Simulation summary

At the RPBE at r²SCAN's lattice level, a pair made of a hydrogen interstitial defect and a hydrogen interstitial defect (Hᵢ–Hᵢ) in silicon (charge 0, nearly D2d symmetry, local vibrational mode: the 2nd highest of 4, mainly a rattling of the whole H2 molecule) shows a harmonic wavenumber (64-site cell, one k-point) of 737 cm-1.
According to HSE06 at r²SCAN's lattice, a pair made of a substitutional aluminum impurity at the silicon site and a substitutional nitrogen impurity at the oxygen site (AlSi–NO) in α-quartz silica (P3₂21) (charge 0, C1 symmetry, local vibrational mode: the only one, mainly a stretch of Si-N, in a phonon gap) (remark: its lab check passed, but had no case like this; may lie within the host's longitudinal optical band) has a harmonic wavenumber of 877 cm-1.